Simulation summary

A Zn atom (bonded to 4 O and 1 H; to 4 O without the defect; 1.82 Å from the defect) at interstitial H (charge -1; as H on metal; nearest metals Ga at 1.7 Å, Zn at 1.8 Å, Zn at 2.6 Å, In at 3.0 Å and Ga at 3.1 Å) in InGaZnO4 quenched into the amorphous state at 270 K ps⁻¹ was studied in HSE06 on r²SCAN geometries (remark: such values missed their lab check; a learned potential made the glass; usually not the lowest form at this charge), where its nuclear quadrupole coupling constant C_Q of ⁶⁷Zn equals 20.7 MHz.

Within r2SCAN, a Zn atom (bonded to 4 O; 2.45 Å from the defect) at interstitial H (charge -1; as a hydroxyl; nearest metals Zn at 2.4 Å, Zn at 2.7 Å, In at 2.7 Å, In at 2.7 Å and In at 2.8 Å) in amorphous mixed oxide of indium, gallium and zinc in the atomic proportions 1:3:6 (remark: such values missed their lab check; a learned potential made the glass; metals trap two of the electrons, and in HSE06 such forms are almost never as stable as charge +1; includes a lasting rearrangement of the glass; the sign means little, as η is near 1) is found to have a nuclear quadrupole coupling constant C_Q of ⁶⁷Zn of 20.3 MHz and a η_Q of 0.96.

A Zn atom (bonded to 4 O; 2.57 Å from the defect) at interstitial H (charge +1; as a hydroxyl; nearest metals Zn at 2.5 Å, Zn at 2.6 Å, In at 2.6 Å, In at 2.6 Å and Zn at 2.8 Å) in amorphous In-Zn oxide (In:Zn = 1:2) was studied in LAK on r²SCAN geometries (remark: such values missed their lab check; a learned potential made the glass), where its nuclear quadrupole coupling constant C_Q of ⁶⁷Zn equals 26.0 MHz.

A Zn atom (bonded to 4 O; 3.01 Å from the defect) at an O vacancy holding one H (charge +1; as H on metal; the missing O was bonded to 1 In and 2 Zn; nearest metals Zn at 1.8 Å, In at 2.0 Å, Zn at 3.0 Å, Zn at 3.1 Å and Ga at 3.1 Å) in amorphous In-Ga-Zn oxide (In:Ga:Zn = 1:1:4) was studied in r2SCAN (remark: such values missed their lab check; a learned potential made the glass), where its nuclear quadrupole coupling constant C_Q of ⁶⁷Zn equals 25.2 MHz and its η_Q equals 0.14.

A Zn atom (bonded to 4 O; 3.96 Å from the defect) at interstitial H (charge -1; as a hydroxyl; nearest metals In at 2.4 Å, Zn at 2.5 Å, Zn at 2.6 Å, Zn at 2.8 Å and Zn at 2.9 Å) in indium zinc oxide (amorphous, 1 In per 3 Zn) was studied in LAK on r²SCAN geometries (remark: such values missed their lab check; a learned potential made the glass; it may ionize in a larger cell; metals trap two of the electrons, and in HSE06 such forms are almost never as stable as charge +1; includes a lasting rearrangement of the glass), where its nuclear quadrupole coupling constant C_Q of ⁶⁷Zn equals -28.0 MHz.

A Zn atom (bonded to 4 O at 1.95 to 2.17 Å) in amorphous mixed oxide of indium, gallium and zinc in the atomic proportions 1:1:2 (quenched structure 6, no defects) was studied in LAK on r²SCAN geometries (remark: such values missed their lab check; a learned potential made the glass), where its nuclear quadrupole coupling constant C_Q of ⁶⁷Zn equals 31.0 MHz.

A Zn atom (bonded to 4 O at 1.92 to 2.17 Å) in amorphous mixed oxide of indium, gallium and zinc in the atomic proportions 2:2:1 (quenched structure 4, no defects) was studied in LAK on r²SCAN geometries (remark: such values missed their lab check; a learned potential made the glass), where its nuclear quadrupole coupling constant C_Q of ⁶⁷Zn equals 24.5 MHz.